## EuCl2 [Pnma]
r²SCAN+rVV10 and HSE06 results
highest polar LO phonon frequency: 246 cm⁻¹